Computed values

Compound & Symmetry & System & lab value & Theory & Remark & Result \\
\hline
ordered SnSe0.6Te0.4 & #12 & - & - & HSEsol & - & calculated electronic band gap 0.0 eV \\
MnCu5 & #65 & - & - & HSEsol & - & net spin moment 0.7 μB per atom \\
Ru2TiMoSi4 & #6 & - & - & DFT (PBEsol) & - & V/N 14 A^3/atom \\
MnNb2Rh3 & #123 & - & - & SevenNet-l3i5 (machine-learned potential) & not the ground state; doubtful: it relaxed to a cell whose proportions differ from the given one's by over 8% & B0 162 GPa \\
Hf2Zr2TiCrN6 & #5 & - & - & hybrid DFT (HSE06) & not the ground state & electronic DOS in a window of about ±0.4 eV centered on the Fermi energy 0.156 states/eV per atom; degree of spin polarisation around EF -39.77 %; maximum local spin moment 2.497 Bohr magnetons \\
NbTiN & #129 & - & - & HSE12+SOC & - & V/N 13 A^3/atom \\
Ti2Mo2S5Se3 & #156 & - & - & r2SCAN+D3(BJ) & - & a-axis length 3.294 Å; lattice parameter c 24.88 Å; crystal density 4.865 g/cc; average nearest-neighbor distance 2.443 Å; shortest S–neighbor distance in the first coordination shell 2.389 Å; distance from S to its farthest first-shell neighbor 2.432 Å \\
BiYO3 & R-3 & - & - & r2SCAN+D3(BJ) & - & V/N 15 A^3/atom \\
CaSrBiAsO6 & #146 & - & - & DFT (PBEsol) & - & elastic stiffness constant C13 78.92 GPa; elastic stiffness constant C33 201.9 GPa; elastic stiffness constant C44 46.41 GPa; VRH Poisson's ratio 0.321; longitudinal wave velocity of the polycrystalline aggregate 5.673 km/s; speed of sound (shear waves, polycrystal) 2.913 km/s \\
NbMoSSe3 & P3m1 & - & - & r2SCAN+D3(BJ) & - & electronic DOS in a window of about ±0.2 eV centered on the Fermi energy 0.450 states/eV per atom \\
YGe2NbO8 & #82 & - & - & DFT (PBEsol) & - & low-frequency dielectric constant 25 \\
MnCuN & #129 & external pressure of 12 GPa & - & DFT (r2SCAN) & without LO-TO splitting & highest optical phonon frequency at Γ 583 cm-1 \\
RbBaAs & #194 & - & - & DFT (PBEsol) & - & calculated lowest direct bandgap 0.688 eV \\
ordered PbSe0.8Te0.2 & #166 & external pressure of 2 GPa & - & OFR2 & - & calculated electronic band gap 0.5 eV \\
SrSnS2 & #11 & - & - & DFT (r2SCAN) & doubtful & low-frequency dielectric constant 32 \\
BeS & #164 & ε_biax = -1% in the (0001) plane & - & r2SCAN+D3(BJ) & - & calculated lowest direct bandgap 5.274 eV \\
Sc3Tl2InSe6 & C2/m & - & - & DFT (PBEsol) & - & isotropic shear modulus μ (Hill approximation) 28.66 GPa; Hill-averaged Young's modulus 71.98 GPa; VRH Poisson's ratio 0.256; longitudinal wave velocity of the polycrystalline aggregate 3.713 km/s; speed of sound (shear waves, polycrystal) 2.127 km/s; elastic Debye temperature θD 241.5 K \\
RbNaH2 & Amm2 & - & - & optB88-vdW & doubtful: the cell isn't fully relaxed & heat of formation -0.1 eV atom⁻¹ \\
Mn3Rh & #221 & under biaxial strain of +2.25% in the (001) plane, other dimensions fixed & unstrained Mn3Rh (cubic, Pm-3m): ordered moment 3.5 μB (for Mn, 4.2 K) & PBEsol+SOC & - & electronic DOS in a window of about ±0.2 eV centered on the Fermi energy 1.458 states/eV per atom; maximum local spin moment 0.529 Bohr magnetons; largest magnitude of the atomic orbital moment μL 0.008 Bohr magnetons \\
RuAg4 & R-3m & - & - & rMS-RPBEl & - & heat of formation 0.3 eV atom⁻¹ \\
K4InIBr4 & #87 & - & - & DFT (PBEsol) & - & elastic Debye temperature θD 150.0 K \\
BaHfAs2O8 & #12 & - & - & mBJ & - & calculated electronic band gap 6.0 eV \\
MgCoGe & P4/nmm & +1.5% biaxial strain in the (001) plane, other dimensions held & - & hybrid DFT (HSE06) & - & calculated electronic band gap 0.0 eV \\
half-Heusler NbIrGe & F-43m & - & - & MACE-MPA-0 (machine-learned potential) & - & longitudinal wave velocity of the polycrystalline aggregate 4.937 km/s; speed of sound (shear waves, polycrystal) 2.326 km/s; elastic Debye temperature θD 293.9 K \\
defect chalcopyrite MgGa2Se4 & - & - & - & SevenNet-0 (machine-learned potential) & - & isotropic shear modulus μ (Hill approximation) 17.43 GPa; Hill-averaged Young's modulus 44.53 GPa; elastic stiffness constant C11 46.06 GPa; elastic stiffness constant C12 24.01 GPa; elastic stiffness constant C13 27.24 GPa; elastic stiffness constant C33 51.70 GPa \\
Lu2Sn2O7 & #12 & - & - & PBEsol+D3(BJ) & - & mh* (harmonic average over directions) 2.006 mₑ \\
Ta2PtAl3 & #166 & - & - & EAM (force field) & doubtful: it relaxed to a cell whose proportions differ from the given one's by over 8% & isotropic shear modulus μ (Hill approximation) 32.46 GPa; Hill-averaged Young's modulus 90.03 GPa; elastic stiffness constant C11 174.1 GPa; elastic stiffness constant C12 115.3 GPa; elastic stiffness constant C13 108.1 GPa; elastic stiffness constant C33 182.6 GPa \\
Cu2Ga2S5 & #164 & with the lattice vectors of Mn2Ga2S5 & - & r2SCAN+rVV10 & doubtful & electronic DOS in a window of about ±0.2 eV centered on the Fermi energy 0.492 states/eV per atom \\
LaBiGa2O6 & #44 & with the lattice vectors of LaBiAl2O6 & - & RS-DDH+SOC & - & calculated lowest direct bandgap 4.121 eV \\
CrIr3 & #221 & ε_biax = -0.75% in the (110) plane & - & DFT (LDA) & - & electronic DOS in a window of about ±0.2 eV centered on the Fermi energy 0.736 states/eV per atom; Fermi-surface average of vF 5.452 10⁵ m/s; degree of spin polarisation around EF 34.97 %; maximum local spin moment 1.332 Bohr magnetons; ΔE vs. the undeformed cell 4.065 meV/atom; mean in-plane stress σ∥ (positive = tensile) -6.442 GPa \\
Ta3W2 & #166 & - & - & DFT (r2SCAN) & - & a-axis length 4.567 Å; lattice parameter c 14.18 Å; crystal density 17.72 g/cc; average nearest-neighbor distance 2.768 Å \\
CsK2Rb2F5 & #12 & uniaxial [001] strain of -2% & - & DFT (r2SCAN) & without LO-TO splitting & highest optical phonon frequency at Γ 248 cm-1 \\